| Formula | Symmetry | System | Theory | Remark | Result |
|---|---|---|---|---|---|
| HCO* on C₂H₅-precovered Ru(0001), 5.9 C₂H₅ nm⁻² | - | 1.02 nm² surface supercell | RPBE//rev-vdW-DF2 | the same calculation in rev-vdW-DF2 missed its lab check on clean surfaces; the layer rearranges into a higher form than its reference, and a lower one may exist; an adsorbed state may be short-lived | formation energy (against CH4(g), H2O(g) and H2(g)) 2.69 eV; change in adsorption energy from the clean surface (positive if weaker) 0.81 eV |
| intermediate of the gas-phase ligand exchange Cu(hfac)(vtms) + BH3 → CuH(vtms) + BH2OC(CF3)(CHC(CF3)(O)) | - | singlet, with both the old and the new bonds; hfac: hexafluoroacetylacetonate, vtms: vinyltrimethylsilane, SiC5H12 | PW6B95-D3(BJ)//ωB97X-D3(BJ) | not checked against measurements | enthalpy at 298 K relative to the separated reactants -89.2 kJ/mol |
| reaction Al(C2H5)2* + ZrCpCl3* → Al(C2H5)2Cl* + ZrCpCl2* on Al-terminated D023-ZrAl3(110) | - | - | rev-vdW-DF2 | a reactant or product has no intact minimum; further bonds break past the saddle | Zr-Cl distance in the transition state (breaking bond) 3.71 Å; Al-Cl distance in the transition state (forming bond) 3.00 Å; magnitude of the transition state's imaginary frequency (rigid slab) 53 cm-1; net Bader charge on the adsorbate in the transition state -1.66 e |
| bare Ti(0001) | - | ordered monolayer of the carboxylic acid C7H6O2 (R-COOH → RCOO* + ½ H2, R = phenyl), 3.85 molecules per nm², 2 per cell | BEEF-vdW on rev-vdW-DF2 geometries | this kind of calculation missed its lab check; r2SCAN+rVV10's magnetism here may be an artefact; such changes were mostly too negative; a carboxylate has bent over, and binds through its carbon too; without spin, though the layer may be magnetic | change in work function on coating -1.24 eV |
| diamond cubic silicon | Fd3̄m, #227 | Sb_{Si}–Te_{Si}, charge 0, spin 1/2, about C3v symmetry, nucleus: Si with 4 Si at 2.36 Å, 4.48 Å from the atom with the most spin, mean of 3 alike | HSE06 | the cell is far too small for this state | net spin on the atom (in its Voronoi cell) 0.002 electrons; net s spin on the atom (in its PAW sphere) 0.002 electrons |
| GaP | F-43m | In on Ga's site at the Ga core of the Lomer edge dislocation, Burgers vector 1/2⟨110⟩, line along ⟨110⟩, glide plane (001), core structure: 5/7 ring, one defect per 15.4 Å of line | r2SCAN | the crystal between the cell's cores is strongly sheared | distance from In to its nearest atom (at the core, charge 0) 2.57 Å; Löwdin charge of In (at the core, charge 0) 0.32 e; distance of its best site from the core's centre (charge 0) 3.9 Å; excess Voronoi volume of its best site in the clean core (charge 0) 11.0 % |
| Ru(chd) adsorbed on Ru/Si-terminated CsCl-type RuSi(110) precovered with 14.4 Si per nm² | - | 0.97 nm² cell, chd: 1,3-cyclohexadiene | rev-vdW-DF2 | the surface itself rearranges | net Bader charge on the adsorbate -0.53 e; work function change on adsorption -0.46 eV; highest harmonic wavenumber of the adsorbate 3084 cm-1 |
| HNMe2 adsorbed on α-cristobalite SiO2(101) with 4.9 Si-H per nm² | - | undissociated, 0.61 molecules/nm² | RPBE-D3//r²SCAN+rVV10 | not checked against measurements | adsorption energy (negative if bound) -0.33 eV |
| dissociation of adsorbed HCOOH into adsorbed COOH and H on CH₂CHCH₂-precovered Ir(211) (1.8 CH₂CHCH₂ per nm²) | - | 1.09 nm² surface supercell | RPBE//rev-vdW-DF2 | - | activation barrier from the adsorbed reactant 0.16 eV; reverse activation barrier from the separately adsorbed products 1.16 eV |
| isolated neutral Lu–Lu atom pair | - | lowest-energy state found, with respect to the isolated atoms | scalar-relativistic Hartree-Fock | not checked against measurements | interaction energy (0.9 Å apart) 429.3 eV; interaction energy (1 Å apart) 258.8 eV; interaction energy (1.1 Å apart) 161.1 eV; interaction energy (1.2 Å apart) 103.3 eV; interaction energy (1.3 Å apart) 67.89 eV; interaction energy (1.4 Å apart) 45.61 eV |
| bromellite (beryllium oxide) | - | Auᵢ center | HSE06 | a lower state may be missing; the carriers may be the host's own; a further charge may be stable; this method missed its lab check | lowest stable charge -1 e |
| R3m-structured InGaZnO₄ with 4.9×10²⁰ Zr atoms per cubic centimeter in place of 4% of its In atoms | - | crystalline, separate Ga and Zn layers, periodic dopants (q = 0), undoped r2SCAN cell, w/o SOC | r2SCAN | not checked against measurements | shift of the valence band edge on doping (aligned at the host's cores) -0.003 eV; spectral weight kept by the valence band edge 99 %; share of the valence band edge on Zr 0.0 %; shift of the conduction band edge on doping (aligned at the host's cores) 0.024 eV; spectral weight kept by the conduction band edge 99 %; share of the conduction band edge on Zr 0.3 % |
| HfO₂/SiO₂ (IL)/Si(110) | - | O atom (bonded to 3 Hf at 2.01 to 2.15 Å; 1.7 Å from the defect's centre; 0.8 Å into the amorphous HfO2 from the SiO2/HfO2 interface nearest the channel's upper face) at an O vacancy (charge +2; 0.6 Å into the amorphous SiO2 from the SiO2/HfO2 interface nearest the channel's upper face) in a stack | HSE06 ΔSCF | atoms' shifts narrowly missed their lab check; one small model of the interface; includes a wider rearrangement of the stack; includes this model's interface dipole | core-level O 1s binding-energy shift (relative to the mean line inside the amorphous SiO2 on the channel's upper face without the defect) -0.55 eV |
| alpha-gallium nitride | - | Sc_{Ga}–Nᵢ, charge 0, spin 1/2, about C1 symmetry, nucleus: Ga with 4 N at 1.92 to 1.94 Å, 2.75 Å from the atom with the most spin | HSE06 | - | quadrupole coupling eQVzz/h of ⁶⁹Ga 19.8 MHz; field-gradient asymmetry η 0.61; net spin on the atom (in its Voronoi cell) 0.028 electrons; net s spin on the atom (in its PAW sphere) 0.009 electrons; net p spin on the atom (in its PAW sphere) 0.025 electrons; net d spin on the atom (in its PAW sphere) 0.007 electrons |
| a free-standing (211) film of 5 cation layers cut from antipolar orthorhombic (Pbca) Hf0.5Zr0.5O2 | - | indexed on a 10.0 × 5.2 × 5.1 Å cell, Hf and Zr in alternate planes, with 3 HF taken up on each face per 90 Å² cell | one-shot HSE06 on r²SCAN+rVV10 orbitals and geometries | not checked against measurements; sensitive to the arrangement of H; the k-mesh can miss a band edge | ionisation energy (face with the higher vacuum level) 8.64 eV; ionisation energy (face with the lower vacuum level) 7.95 eV; electron affinity (face with the higher vacuum level) 2.93 eV; electron affinity (face with the lower vacuum level) 2.24 eV; theoretical band gap (counting any surface states) 5.71 eV |
| zinc-blende indium phosphide | - | N_{P}–Hᵢ, charge 0, spin 1/2, about C3v symmetry, nucleus: In with 4 P at 2.55 to 2.56 Å, 4.07 Å from the atom with the most spin, mean of 3 alike | HSE06 | the isotropic part lacks core polarization | principal ¹¹⁵In hyperfine value (smallest in size) 152 MHz; principal ¹¹⁵In hyperfine value (middle in size) 154 MHz; principal ¹¹⁵In hyperfine value (largest in size) 173 MHz |